## clean NiAl(110) slab, Cl atom (bonded to Nb) of intact adsorbed NbCl5, surface concentration Γ = 1.08 nm⁻²
RPBE ΔSCF on r2SCAN+rVV10 geometries results
remark: its lab check passed, but had no case like this; a charge-transfer final state, so the main line may lie higher
Cl 2p3/2 binding energy (referenced to the Fermi level, calibrated to one measured line): 197.55 eV

## interstitial boron just below the Al/Ru-terminated (110) surface of RuAl, 1.3 B nm⁻², minimum-energy site for 2.15 Å ≤ depth ≤ 4.3 Å
RPBE on rescaled rev-vdW-DF2 geometries results
remark: the same calculation in rev-vdW-DF2 missed its lab check on pure metals
boron absorption energy (gas reference: BH₃ minus 3/2 H₂, negative for exothermic uptake): -0.12 eV
energy relative to the adsorbed state B*: 0.94 eV

## ZnSe [F-43m], N on Se's site at the Zn core of the 30° Shockley partial, Burgers vector 1/6⟨112⟩, line along ⟨110⟩, glide plane (111), core structure: glide set, unreconstructed, one defect per 16.0 Å of line
r2SCAN meta-GGA results
nearest-neighbour distance of N in the bulk, charge state -1: 1.96 Å
Lowdin charge of N, bulk defect in charge state -1: -1.61 e

## pristine (100) facet of TiN, one impact of a neutral 5 eV F atom, along the surface normal, targeted 0.1 Å off the highest Ti atom, path 0.10 Å from Ti (0.2 Å deep) and 0.10 Å from N (2.2 Å deep), 0 K slab, depth zero at the host's highest atom, positive downward
r2SCAN molecular dynamics results
remark: the total energy wasn't well conserved; one trajectory, not a mean
projectile kinetic energy E_k at time 1 fs: 7.94 eV
projectile kinetic energy E_k at time 7.9 fs: 8.97 eV
projectile kinetic energy E_k at time 14.3 fs: 9.60 eV
projectile kinetic energy E_k at time 20.6 fs: 0.39 eV
projectile kinetic energy E_k at time 25.7 fs: 3.74 eV
projectile kinetic energy E_k at time 35.4 fs: 3.96 eV